DFT results

* RhIr3Si4 in Pm, no. 6: r2SCAN meta-GGA DOS(E_F) (with SOC) 0.21 per eV per atom, cohesion energy calculated with SO coupling 6.12 eV/atom
* Li3Pb2US6 in C2/m, no. 12: r2SCAN meta-GGA average Bader charge of Li 0.91 e, average Bader charge of Pb 1.09 e, average Bader charge of U 2.16 e, average Bader charge of S -1.18 e
* L21 ScPd2Al: r2SCAN meta-GGA electron occupation of the 3d subshell per scandium atom 1.7, barycentre of the filled part of the Sc 3d band referenced to the Fermi energy -2.79 eV, electron occupation of the 4d subshell per palladium atom 9.3, barycentre of the filled part of the Pd 4d band referenced to the Fermi energy -3.71 eV, electron occupation of the 3p subshell per aluminum atom 2.4, barycentre of the filled part of the Al 3p band referenced to the Fermi energy -3.07 eV
* Ba2EuCmO6 in Fm-3m: r2SCAN meta-GGA electron occupation of the 5p subshell per barium atom 5.9, occupied Ba 5p band centre relative to the VBM -12.20 eV, electron occupation of the 5d subshell per europium atom 1.3, occupied Eu 5d band centre relative to the VBM -3.18 eV, electron occupation of the 4f subshell per europium atom 6.2, occupied Eu 4f band centre relative to the VBM -0.94 eV
* K(H2S)(SH) in Cmc21: r2SCAN+rVV10 m_e*[100] 0.61 m₀, electron m* (∥ b) 1.1 m₀, electron effective mass along [001] 1.4 m₀
* La2FeGa2Ge4 in I4/mmm: r2SCAN meta-GGA maximum integrated spin magnetization within an atomic sphere 2.83 μB
* C16H14Cl2Cu2N2O2 in P2_1/c, no. 14: r2SCAN+rVV10 ΔH_f -0.2 eV/atom
* KCdICl2 in Cmcm, no. 63: r2SCAN+rVV10 magnitude of C_Q(Cl) 24.5 MHz, highest zero-field quadrupole resonance frequency of the Cl nuclei 12.2 MHz
* K2CeCdO4 in P2/m, no. 10: r2SCAN meta-GGA E(VB) − E(VB−1) 0.01 eV
* Mn2NbGa in P4/mmm, no. 123: r2SCAN meta-GGA volume-normalised absorption cross-section of a small spherical particle in water over 400–700 nm 11 μm²/μm³, volume-normalised absorption cross-section of a small spherical particle in water over 700–1350 nm 6.0 μm²/μm³
* Mg6HfO8 in Fm-3m, no. 225: r2SCAN meta-GGA hydrostatic pressure coefficient of the energy gap 61.9 meV/GPa, theoretical band gap volume deformation potential -8.54 eV, theoretical a_V (lowest direct gap) -8.58 eV, bulk modulus −V(∂P/∂V) 138 GPa
* Ba2HfO4 in I4/mmm: r2SCAN shifted to the HSE06 gap static index of refraction (electronic only) 1.97, optical permittivity ε_opt 3.87, real part of the complex refractive index at 589 nm 2.00, birefringence in the long-wavelength limit 0.038, birefringence (λ = 589 nm) 0.041, V_d 40